First-principles data

Compound & Symmetry & Case & Functional & Remark & Result \\
\hline
acid dissociation equilibrium C2H4O2 ⇌ H⁺ + C2H3O2⁻ in aqueous solution & - & ligand, in any protonation state: acetate & ωB97M-V/SMD//B3LYP-D4 with 12 explicit outer waters & the method's mean absolute error on like measurements is 1.1 log units & ionisation constant pKa at 25 °C 3.6; ΔrG° at 25 °C 20.8 kJ mol⁻¹ \\
electron-impact ion-pair formation from gas-phase GeF2Cl2 giving GeF2Cl⁺ and Cl⁻ & - & - & B2GP-PLYP-D3(BJ)//ωB97X-D3(BJ) & not checked against measurements & thermochemical reaction threshold ΔE(0 K) 9.78 eV \\
CH3-functionalized α-cristobalite SiO2(101) with 4.9 Si–CH3 sites/nm² & - & C atom (in CO; bonded to O, and to C and Si of the surface) of reacted CO (turned into C2H3O (with CH3 from the slab, on Si)), θ = 0.61 nm⁻² & r2SCAN on r2SCAN+rVV10 geometries & other products may be lower; less sure, as electrons probably drifted into a level that the hole pulls down & atoms-in-molecules (AIM) charge on C with the core vacancy present and its charge counted -0.29 e; adsorbate's uptake of Bader electrons in response to core ionisation (overstates the charge transfer) 0.84 \\
near-interfacial V_O defect with one N atom added, a-Al2O3 on a-InGaZnO4 & - & depth in a-InGaZnO4 = 1.6 Å, relative to interface 2 & HSE06 hybrid DFT & one site in one model; includes a wider rearrangement of the stack; a lower structure may be missing; not checked against measurements & dissociation energy for release of a free N atom, defect charge q = +2 in both initial and final states 1.21 eV; binding energy with respect to atomic N (positive = exothermic binding) at EF = EC of amorphous InGaZnO4 4.31 eV \\
the reaction Mo((CH3)3CN)2(N(CH3)2)2* → Mo(CH3C(CH2)(CH3)N)((CH3)3CN)(N(CH3)2)2* + H* on Mo(110) precovered with 11.4 Si per nm² & - & 1.75 nm² cell & r2SCAN+rVV10//rev-vdW-DF2 & the same calculation in rev-vdW-DF2 missed its lab check on clean surfaces' barriers & transition-state energy relative to the gas-phase reactant -1.80 eV; ΔΔE_TS (covered − clean, each vs. gas phase) 2.68 eV \\
antipolar orthorhombic (Pbca) HfO2 with Al on 6.25% of the cation sites, Sc on 6.25% of the cation sites and compensating vacancies on 3.12% of the O sites & - & stress-free, one quasi-random Hf28Al2Sc2O62 cell & r2SCAN+rVV10 & - & effective CN of Al 5.4; average bond length lav of Al 1.929 angstrom; effective CN of Hf 6.6; average bond length lav of Hf 2.121 angstrom; effective CN of Sc 6.0; average bond length lav of Sc 2.142 angstrom \\
diamond-cubic Ge & Fd-3m & vacancy of Ge next to a vacancy of Ge, at the measured lattice, charge -1, spin 1/2, about Cs symmetry, nucleus: Ge with 4 Ge at 2.45 to 2.50 Å, 4.48 Å from the atom with the most spin, mean of 2 alike & PBEsol on HSE06 geometries & this charge is never the stable one; another electronic state than HSE06's; may be spin-contaminated & Voronoi spin population of the atom 0.009 electrons \\
Ir(111), with a quarter layer of O in fcc hollows (2×2) & - & N atom (bonded to 2 C and Zr, and to Ir of the surface; one of 2 alike) of intact adsorbed Zr(NMe2)4, coverage 0.98 per nm² & PBEsol ΔSCF on r2SCAN+rVV10 geometries & not checked against measurements & N 1s core-electron binding energy shift ΔCEBE relative to N with 2 C and Zr as bonded neighbours in Zr(NMe2)4 vapour, after adding the work function of the surface without the adsorbate 0.70 eV \\
gas-phase ion-pair formation e⁻ + SiH2(OEt) → SiH(OEt)⁺ + H⁻ + e⁻ & - & - & r2SCAN-D4//ωB97X-D3(BJ) & not checked against measurements & thermochemical reaction threshold ΔE(0 K) 9.89 eV \\
m-HfO2(001)/a-SiO2 heterostructure & - & O atom (bonded to 3 Hf at 2.03 to 2.24 Å; 2.2 Å from the defect's centre; 2.9 Å into the monoclinic HfO2 from the interface) at an O vacancy (charge +2; 1.8 Å into the monoclinic HfO2 from the interface) in a stack & HSE06 ΔSCF & atoms' shifts narrowly missed their lab check; one small model of the interface; atoms move off their sites & O 1s binding energy shift with respect to the same atom without the defect 0.79 eV \\
coherently strained Fe film on fcc-Co(111) & - & 3 ML coverage & r2SCAN+rVV10 & - & vacuum level relative to the Fermi level 5.32 eV; shortest bond from the contact layer to a substrate Co atom 2.50 angstrom; q_Bader per atom (first layer) 0.06 e; abs(ms) per atom in the topmost layer, Hirshfeld partitioning 2.81 μB; d-band centre of the outermost atomic layer, referenced to the Fermi energy -1.05 eV \\
one aluminum atom on an unsupported 1T-HfSe2 monolayer with two selenium vacancies, one on each side, at the closest possible distance & - & at the relaxed adatom position & r2SCAN+rVV10 & - & electrons lost by Al according to Bader charge analysis 0.41 e; shortest Al–Se interatomic distance 2.50 angstrom; shortest Al–Hf interatomic distance 2.75 angstrom \\
isolated neutral Na–Si atom pair & - & lowest-energy electronic state found & scalar-relativistic r2SCAN & - & highest occupied orbital eigenvalue εH at 2.4 Å -3.88 eV \\
O at an interstitial site in amorphous In-Zn oxide (In:Zn = 1:1 at. ratio) & - & at a site where it rests at charge 0 as a peroxide ion, with O bonded to Zn at 1.98 Å, Zn at 2.10 Å, In at 2.62 Å, and O bonded to Zn at 2.03 Å, In at 2.11 Å & HSE06 (relaxed in HSE06) & a learned potential made the glass; not checked against measurements, and a related check on crystals missed; one site in one model & transition level ε(−2/−1) measured down from the CBM 0.90 eV; transition level ε(−2/−1) measured from the VBM 1.04 eV \\
β-silicon nitride & - & pair made of a Ge-on-Si substitution and an O-on-N substitution, charge 0, spin 1/2, on the N site with 3 Si at a mean 1.73 Å, about Cs symmetry, nucleus: Si with 4 N at 1.71 to 1.74 Å, 2.9 Å from the atom with the most spin, mean of 2 alike & HSE06 hybrid DFT & this charge is never the stable one; the isotropic part lacks core polarization & weakest principal silicon-29 hyperfine coupling 3.77 MHz; intermediate-magnitude principal value of the ²⁹Si hyperfine tensor 4.86 MHz; ²⁹Si HF tensor principal value Aii (largest in magnitude) 5.29 MHz \\
perovskite (SrTiO3)_8 cell with N occupying 1 and F occupying 1 of the O positions & - & stress-free P1 cell, most stable ordering found, pseudocubic frame with a ≤ b ≤ c, single-domain state at 0 K, strain held fixed & r2SCAN+rVV10 with PBEsol's Born charges and ε∞ & this method missed its lab check; a very soft mode makes the permittivity uncertain along one axis; functionals disagree on how polar it is; the cell is polar, so this may be a frozen ferroelectric's response; its symmetry isn't settled; omits the quantum motion that keeps real SrTiO3 non-polar & lower bound on the mean static permittivity 190; lower bound on the static permittivity along a 240; lower bound on the static permittivity along b 240; c-axis static κ 96.3 \\
Ga dangling bond (backed by two As and one O) with added H near the interface of Al2O3 on Ga-terminated GaAs(001) & - & 0.7 Å into the GaAs from interface 1, its upper cation-terminated (001) face against Al2O3 & HSE06 hybrid DFT & one site in one model; shallow levels aren't counted; a lower structure may be missing & lowest-energy charge state over the entire GaAs bandgap 0.00 e \\
splitting of the PtI adsorbate into platinum and iodine adatoms on the silicon-terminated (011) face of PtSi (unit-cell edges b < a < c) & - & - & optB88-vdW//rev-vdW-DF2 & this method puts whole depositions too far uphill & reaction energy for separately adsorbed reactants and products 0.15 eV \\
intermediate of the gas-phase oxidative addition Ru(acac)2(CO) + SiH4 → RuH(SiH3)(acac)2(CO) & - & singlet, with both the old and the new bonds; acac: acetylacetonate & ωB97M-V//ωB97X-D3(BJ) & not checked against measurements & ΔH(298 K) relative to separated reactants -79.1 kJ mol⁻¹ \\
reaction SnF3Cl(g) + e⁻ → SnF3⁻(g) + Cl(g) & - & - & B2GP-PLYP-D3(BJ)//ωB97X-D3(BJ) & not checked against measurements & thermochemical reaction threshold ΔE(0 K) -0.68 eV \\
wurtzite AlN doped with 16.7% B on the cation sites & - & (0001) film, εxx = εyy = +3%, single SQS cell (Al40B8N48) & DFT-LDA & not checked against measurements & a-axis lattice constant 3.092 angstrom; c-axis lattice constant 4.716 angstrom \\
the gas-phase dissociation SnCl3I⁻ → SnCl2I + Cl⁻ & - & - & ωB97M-V//ωB97X-D3(BJ) & not checked against measurements & dissociation energy at 0 K 2.52 eV \\
fluorinated β-Ga2O3(010) with 11.6 F/nm² & - & reaction Ga* + 3 F* + 2 Ga(NMe2)3(g) → Ga vacancy + 3 GaF(NMe2)2(g) at a top Ga atom (originally bonded to 3 F and 2 O), 1.37 nm² surface cell & RPBE//r2SCAN+rVV10 & r2SCAN+rVV10 missed its lab check on which materials etch; the surface is metastable, as it has a lower form & overall reaction energy per atom removed 1.37 eV \\
gas-phase dissociation AlH(OtBu) → Al(OtBu) + H & - & - & CCSD(T)//ωB97X-D3(BJ) & not checked against measurements & bond dissociation energy D_0 1.41 eV \\
4H-silicon carbide & - & vanadium-on-Si substitution, substitutional 2a site bonded to 4 C, mean bond length at the site 1.88 Å, atoms exchanged with the pure elemental phases & rev-vdW-DF2 with HSE06 band edges & not checked against measurements & defect formation enthalpy with the Fermi energy at midgap 2.35 eV; favored charge state for the Fermi level at the gap center 1 e \\
a-SiCN:H with 39 at.% H (modeled as Si36N22C28H54) & - & reaction Si-H + HBr → Si-Br + H2 of one molecule with one Si-H bond, one typical 1.47 Å Si–H bond, bonded neighbours: 1 H and 3 N for the target Si, 1 Si for the outgoing H & r2SCAN on r2SCAN+rVV10 geometries & barely checked against measurements; the glass is a bond-switching model; probably about 0.2 eV too low, to judge by coupled cluster on molecules & energy of the transition state with respect to the separated reactants (free molecule and glass) 1.21 eV; energy barrier relative to the most stable pre-reaction complex at the bond 1.46 eV \\
diamond cubic Si & Fd-3m & Ge on Si's site next to N on Si's site, charge 0, spin 1/2, about C3v symmetry, nucleus: Si with 4 Si at 2.34 to 2.36 Å, 3.84 Å from the atom with the most spin, mean of 6 alike & DD-PBE0 on HSE06 geometries & sensitive to the k-mesh; the isotropic part lacks core polarization & ²⁹Si Fermi contact term -4.46 MHz; axial spin-dipolar term b of the ²⁹Si A-tensor (A∥ = a_iso + 2b) 0.24 MHz \\
monoclinic ZrO2 with a (012) twin boundary & - & - & r2SCAN meta-GGA & not checked against measurements; a lower structure may exist; may depend on the cell's size & GB energy 1.494 J/m²; excess volume per unit area 0.44 angstrom \\
interstitial H in amorphous Ga-Zn oxide (Ga:Zn = 1:2) & - & mean over O sites bonded to 3 Zn & r2SCAN meta-GGA & a learned potential made the glass; not checked against measurements & energy offset from the mean O site, q = +1 -0.49 eV \\
first transition state in the aqueous cleavage of the Si-H bond of Si(SiH3)(NH2)(OH)-H (a cluster model of silicon with nitrogen) by F⁻ & - & 3 further explicit waters, etchant at 1 mol/L, associative path; at this point: Si-F forms & B3LYP-D4/C-PCM & - & Si–H distance to the leaving group 1.499 angstrom; imaginary-mode frequency νi (magnitude) 123 cm-1; r(Si–F, forming) 2.447 angstrom; ∠(incoming group···central atom–leaving group) 174 degrees \\
hydrogen-passivated silicon (001) 2×1 surface with one buried Ge atom just under the reaction site & - & reaction GeH4(g) + H* → GeH3* + H2(g) (exchange with a surface group; the molecule's Ge atom gives one of its own H atoms to the leaving group, and takes the surface's) at a surface Si atom, 2.36 nm² surface cell & transition-state theory on rev-vdW-DF2//r2SCAN+rVV10 & not checked against measurements; a lower path may exist & log10(rate/s⁻¹) per free site from the gas at 1 Torr, 400 °C -8.3; log10(rate/s⁻¹) per free site from the gas at 1 Torr, 600 °C -5.2; log10(rate/s⁻¹) per free site from the gas at 1 Torr, 800 °C -3.2; log10(rate/s⁻¹) per free site from the gas at 1 Torr, 1000 °C -1.8 \\
slab of Pca2_1 Hf0.5Zr0.5O2(001) in contact on both sides with the (001) surface of short-circuited molybdenum electrodes & - & monodomain ferroelectric 8 cation layers thick, bcc Mo strained to be commensurate with it, ordered cation sublattice, sharp interfaces, zero of polarization at cubic fluorite & RPBE on r2SCAN+rVV10 geometries & the same calculation in HSE06 missed its lab check; the electrode is strained by up to 5.6% & Φn (P pointing away from the interface) 1.31 eV; φBn at the interface where P points from the film into the electrode 1.57 eV; Schottky barrier for holes ΦBp (P away from the contact) 2.84 eV; hole Schottky barrier height with polarization pointing toward the interface 2.58 eV \\